compound & symmetry & case & functional & result \\
\hline
TiIrNiAl & P4mm & - & r²SCAN & density of states within about 0.2 eV of the Fermi level 0.693 states/eV per atom; mean Fermi velocity 3.738 10⁵ m/s; Drude plasma energy (mean over directions) 4.841 eV; Drude plasma energy (in the basal plane) 4.515 eV; Drude plasma energy (along c) 5.434 eV; resistivity times mean free path, ρλ (mean over directions) 9.365 10⁻¹⁶ Ω m² \\
D022 NbAl3 & I4/mmm & +2% uniaxial strain along [110] & optB88-vdW & density of states within about 0.2 eV of the Fermi level 0.129 states/eV per atom \\
CrB-type calcium monosilicide & - & - & optB86b-vdW & density of states within about 0.2 eV of the Fermi level 0.446 states/eV per atom; mean Fermi velocity 3.682 10⁵ m/s \\
CsCl-type CdSc & - & - & r²SCAN & density of states within about 0.2 eV of the Fermi level 0.861 states/eV per atom; mean Fermi velocity 4.060 10⁵ m/s; Drude plasma energy (mean over directions) 4.390 eV; resistivity times mean free path, ρλ (mean over directions) 11.76 10⁻¹⁶ Ω m² \\